InGaZnO₄ (amorphous, quench rate = 270 K/ps), Zn atom (bonded to 4 O; 3.58 Å from the defect) at interstitial H (charge +1; as a hydroxyl; nearest metals Ga at 2.5 Å, Zn at 2.5 Å, Ga at 2.7 Å, Ga at 3.4 Å and In at 3.4 Å) | r2SCAN (remark: such values missed their lab check; a learned potential made the glass) | ⁶⁷Zn quadrupolar coupling constant C_Q: 40.3 MHz | electric field gradient asymmetry parameter: 0.41